Calculated properties

Compound	Space group	System	Method	Result
LiMg$_2$Ag$_2$	Cmcm, #63	(110) face	DFT (r2SCAN)	surface energy σ 0.81 J/m²
In36OsTe18Se17	P3m1	-	r2SCAN+rVV10	largest atomic magnetic moment 0.50 μ_B; magnetization 0.00 T; magnitude of the spin polarization at the Fermi level 6 %; ferromagnetic stabilization energy relative to the lowest competing magnetic order 5 meV per magnetic atom
double perovskite Ba$_2$YSbO$_6$	Fm-3m, #225	-	a search for surface states (r2SCAN)	calculated energy depth to which empty surface states extend into the bandgap 1.87 eV; calculated band gap narrowing due to occupied surface states 0.44 eV; calculated energy range of the band gap covered by surface states 2.30 eV
Sr23PbHf4O32	Cmmm	-	DFT (r2SCAN)	ΔH$_f$ -3.11 eV atom⁻¹